Simulation summary

clean (010) face of orthorhombic NiSi (Pnma, shortest axis b), S atom (bonded to O and 2 Cl, and to Si of the surface) of intact adsorbed SOCl2, surface coverage 0.89 nm⁻²; r2SCAN ΔSCF on r2SCAN+rVV10 geometries (remark: its lab check passed, but had no case like this; the thin slab distorts; the surface is metastable, as it has a lower form; at best metastable, as a reacted form is lower); BE(S 2p3/2) relative to the Fermi edge with single-line experimental calibration 164.03 eV
amorphous InGaZnO4 of low density (5.53 g/cm³), Ga atom (bonded to 4 O; 3.80 Å from the defect) at an O vacancy holding two H (charge +2; as one H on metal and a hydroxyl; the missing O was bonded to 2 In and 2 Zn; nearest metals In at 1.9 Å, In at 2.1 Å, Zn at 2.4 Å, Zn at 3.1 Å and Ga at 3.6 Å); DFT (r2SCAN) (remark: not checked against measurements; a learned potential made the glass; without the cell's charged background, about 0.2 eV higher per unit of positive charge; with the core hole its sign may differ); initial-state Ga 1s core-level shift (CLS) from the mean Ga binding energy in the defect-free film 0.02 eV; initial-state Ga 1s core-level binding energy shift relative to the same atom in the defect-free structure 0.06 eV
Si(100)-(2×1), with one H on each dimer atom, etch step (*Si)2Si(OH)2 + H2O(g) → (*Si)Si(OH)3 + *SiH (H2O breaking the Si-Si back bond; once the site has reacted with 1 H2O), 1.18 nm² cell; HSE06-D3(BJ)//r2SCAN+rVV10 (remark: r2SCAN+rVV10 missed its lab check on barriers); activation energy from the adsorbed state 1.31 eV; energy of the TS referenced to the separated reactants 0.85 eV; barrier height for the reverse reaction 1.57 eV
CH(a) + O(a) → OH(a) + C(a) step at the molybdenum (110) surface; rev-vdW-DF2 (remark: not checked against measurements); reaction energy with each species adsorbed separately 1.11 eV